Computed values

Formula & Space group & Functional & Result \\
\hline
Sr3Ga2P4 & C2/c & the study of doping limits (r2SCAN+rVV10, against HSE06's band edges) & p-type doping limit above the valence-band top -0.28 eV; n-type doping limit below the conduction-band bottom 0.03 eV \\
InSb2S4I & C2/m & the study of doping limits (r2SCAN+rVV10, against HSE06's band edges) & p-type doping limit above the valence-band top 0.80 eV; n-type doping limit below the conduction-band bottom 0.53 eV \\
BaZn2O3 & Cmc2_1 & the study of doping limits (r2SCAN, against HSE06's band edges) & p-type doping limit above the valence-band top 0.43 eV; n-type doping limit below the conduction-band bottom 0.25 eV \\
α-MoO3 & Pnma & the study of doping limits (r2SCAN+rVV10, against HSE06's band edges) & p-type doping limit above the valence-band top 1.20 eV \\
Cu2ZnSnTeSe3 & P1 & the study of doping limits (r2SCAN+rVV10, against HSE06's band edges) & p-type doping limit above the valence-band top -0.07 eV; n-type doping limit below the conduction-band bottom 0.342 eV \\
CaGa2Te4 & I422 & the study of doping limits (r2SCAN+rVV10, against HSE06's band edges) & p-type doping limit above the valence-band top 0.21 eV; n-type doping limit below the conduction-band bottom -0.25 eV \\
Cu2SnSe2S & Cc & the study of doping limits (r2SCAN, against HSE06's band edges) & p-type doping limit above the valence-band top -0.41 eV; n-type doping limit below the conduction-band bottom -0.351 eV \\
CaTi2SnO6 & Pmc2_1 & the study of doping limits (r2SCAN, against HSE06's band edges) & p-type doping limit above the valence-band top 0.63 eV; n-type doping limit below the conduction-band bottom 1.08 eV \\
CuHg2InS4 & I-42m & the study of doping limits (r2SCAN, against HSE06's band edges) & p-type doping limit above the valence-band top 0.47 eV; n-type doping limit below the conduction-band bottom -0.25 eV \\
sphalerite ZnTe & - & the study of doping limits (r2SCAN, against HSE06's band edges) & p-type doping limit above the valence-band top -0.57 eV; n-type doping limit below the conduction-band bottom 0.37 eV; lower doping limit -0.57 eV \\
Ga4GeSb2Te & I-4 & the study of doping limits (r2SCAN, against HSE06's band edges) & p-type doping limit above the valence-band top -0.02 eV; n-type doping limit below the conduction-band bottom 0.50 eV; lower doping limit -0.02 eV \\
SrGeSe2 & P2_1/c & the study of doping limits (r2SCAN+rVV10, against HSE06's band edges) & p-type doping limit above the valence-band top -0.01 eV; n-type doping limit below the conduction-band bottom 0.60 eV \\
RhAs2 & P2_1/c & the study of doping limits (r2SCAN, against HSE06's band edges) & p-type doping limit above the valence-band top -0.95 eV; n-type doping limit below the conduction-band bottom -0.89 eV; higher doping limit -0.89 eV \\
MgZn4Te5 & I-4 & the study of doping limits (r2SCAN+rVV10, against HSE06's band edges) & p-type doping limit above the valence-band top -0.28 eV; n-type doping limit below the conduction-band bottom 0.54 eV; lower doping limit -0.28 eV \\
β-GaS & P6_3/mmc & the study of doping limits (r2SCAN+rVV10, against HSE06's band edges) & p-type doping limit above the valence-band top -0.51 eV; n-type doping limit below the conduction-band bottom -0.17 eV \\
LaGaTe2 & R-3m & the study of doping limits (r2SCAN, against HSE06's band edges) & p-type doping limit above the valence-band top 0.27 eV; n-type doping limit below the conduction-band bottom 0.84 eV \\